monoclinic MgAgGaTe₃ (Cm) | GGA-PBEsol | lowest zone-center optical phonon frequency (negative if imaginary) 28.82 1/cm
monoclinic ScHfZr₃ (Cm) | r²SCAN | lowest zone-center optical phonon frequency (negative if imaginary) 83.29 1/cm
rhombohedral Ga₃Al₂PAs₄ (R3m), [112̄0] axis strained uniaxially by -1.6% | GGA-PBEsol | lowest zone-center optical phonon frequency (negative if imaginary) 44.71 1/cm
tetragonal Fe₂CoGe (P4/mmm) | GGA-PBEsol | lowest zone-center optical phonon frequency (negative if imaginary) 155.1 1/cm
monoclinic tetracyanoethylene (C₆N₄) (P2₁/c), under 0.5 GPa | rVV10 | lowest zone-center optical phonon frequency (negative if imaginary) 44.99 1/cm
monoclinic Cd₃ZnSe₃Te (Cm), under uniaxial strain of +1.5% in the [100] direction, other dimensions fixed | GGA-PBEsol | lowest zone-center optical phonon frequency (negative if imaginary) 30.46 1/cm
rock-salt InSe (Fm-3m), +2.25% biaxial strain in the (001) plane, other dimensions held | PET-OMAD-S (machine-learned potential) | lowest zone-center optical phonon frequency (negative if imaginary) 73.51 1/cm
tetragonal CsKLi₂Te₂ (P4mm) | GGA-PBEsol | lowest zone-center optical phonon frequency (negative if imaginary) 56.59 1/cm | ⟨ε∞⟩ 4.696 | mean κ_lat (T = 300 K) 1.077 W/(m K) | κ_lat ⊥ c at room temperature 1.366 W/(m K) | κL along the c axis at room temperature 0.498 W/(m K) | κl,avg (300 K, no isotope scattering) 1.088 W/(m K)
cubic titanium carbide, [111] axis strained uniaxially by +1% | HSE | lowest zone-center optical phonon frequency (negative if imaginary) 517.0 1/cm
orthorhombic Sr₂Ru₄Si₃Ge (Amm2), under 10 GPa | GGA-PBEsol | lowest zone-center optical phonon frequency (negative if imaginary) 125.7 1/cm
rhombohedral LiSbTe₂ (R3̄m) | GGA-PBEsol | lowest zone-center optical phonon frequency (negative if imaginary) 66.96 1/cm
tetragonal CrReNi₈ (P4/m) | MACE-MPA-0 (machine-learned potential) | lowest zone-center optical phonon frequency (negative if imaginary) 132.0 1/cm
monoclinic Li₂MgZrSe₄ (P2/m) | r²SCAN | lowest zone-center optical phonon frequency (negative if imaginary) 62.60 1/cm
monoclinic Sr₂SnO₂SeS (Cm), ε_biax = -0.5% in the (100) plane | GGA-PBEsol | lowest zone-center optical phonon frequency (negative if imaginary) 85.25 1/cm | ⟨ε∞⟩ 5.653 | long-wavelength index of refraction (isotropic average) 2.378
triclinic CaAuF₅ (P1̄) | r²SCAN | lowest zone-center optical phonon frequency (negative if imaginary) 62.33 1/cm | ⟨ε∞⟩ 2.269 | long-wavelength index of refraction (isotropic average) 1.506
Rb2PBr5 (I4mm) | PET-OMat-S (machine-learned potential) | lowest zone-center optical phonon frequency (negative if imaginary) 23.72 1/cm
WC-type molybdenum phosphide, ε_biax = +3% in the (112̄0) plane | GGA-PBEsol | lowest zone-center optical phonon frequency (negative if imaginary) 373.4 1/cm
rhombohedral SnGeO₃ (R3̄) | r²SCAN+rVV10 | lowest zone-center optical phonon frequency (negative if imaginary) 119.4 1/cm
Rb4SSe (R-3m) | GGA-PBEsol | lowest zone-center optical phonon frequency (negative if imaginary) 43.93 1/cm | ⟨ε∞⟩ 3.342 | mean κ_lat (T = 300 K) 1.614 W/(m K) | κ_lat ⊥ c at room temperature 1.611 W/(m K) | κL along the c axis at room temperature 1.620 W/(m K) | κl,avg (300 K, no isotope scattering) 1.619 W/(m K)
tetragonal KCuH₂ (I4̄2d) | HSE | lowest zone-center optical phonon frequency (negative if imaginary) 92.25 1/cm
tetragonal LaLuCu₂O₂Se₂ (P4mm), ε_biax = +2% in the (100) plane | r²SCAN | lowest zone-center optical phonon frequency (negative if imaginary) 36.73 1/cm
L12 NbRu₃, [001] axis strained uniaxially by +2% | r²SCAN | lowest zone-center optical phonon frequency (negative if imaginary) 129.9 1/cm
monoclinic Ti₆Al₃C₂N (Cm), ε_biax = -1.2% in the (010) plane | GGA-PBEsol | lowest zone-center optical phonon frequency (negative if imaginary) 176.1 1/cm
In2AlGaAs2Sb2 (Pm), +3% biaxial strain in the (001) plane | optB88-vdW | lowest zone-center optical phonon frequency (negative if imaginary) 35.17 1/cm
orthorhombic CFC-13 (CClF₃) (Cmc2₁), under 6 GPa | BLYP+D3(BJ) | lowest zone-center optical phonon frequency (negative if imaginary) 54.24 1/cm
rhombohedral ordered MgS₀.₅Te₀.₅ (R3m) | GGA-PBEsol | lowest zone-center optical phonon frequency (negative if imaginary) 26.16 1/cm
trigonal BaCaZn₂Si₂ (P3̄m1), in the BaCaZn₂Ge₂ lattice | HSE | lowest zone-center optical phonon frequency (negative if imaginary) 81.69 1/cm
SrSi2 (P63mc) | GGA-PBEsol | lowest zone-center optical phonon frequency (negative if imaginary) 80.25 1/cm | phonon contribution to the basal-plane electrical resistivity at room temperature 26.15 micro-ohm cm | phonon contribution to the c-axis resistivity at room temperature 28.28 micro-ohm cm | electron-phonon interaction constant lambda 0.136 | electronic mean free path at room temperature 21.36 nm
monoclinic BeZnCdTe₃ (Cc) | SevenNet-l3i5 (machine-learned potential) | lowest zone-center optical phonon frequency (negative if imaginary) 37.63 1/cm
monoclinic ordered Hf₀.₇₅Ti₀.₂₅S₂ (C2/m) | r²SCAN | lowest zone-center optical phonon frequency (negative if imaginary) 47.86 1/cm
tetragonal Hg₂Zn₂SeTe₃ (P4̄m2) | Stillinger-Weber (force field) | lowest zone-center optical phonon frequency (negative if imaginary) 42.46 1/cm
orthorhombic aluminum tetraoxycarbide (Al₄CO₄) (Cmc2₁), [001] axis strained uniaxially by +2.25% | GGA-PBEsol | lowest zone-center optical phonon frequency (negative if imaginary) 151.4 1/cm